Simulation summary

Formula & Symmetry & Case & Functional & Average volume per atom [Å3/atom] \\
\hline
Zn$_{4}$O$_{3}$S & I$\bar{4}$2m & -0.8% strain applied along the [110] axis & PET-OMat-S (machine-learned potential) & 14 \\
SnAl$_{4}$SiTe$_{2}$ & I$\bar{4}$ & - & mBEEF & 28 \\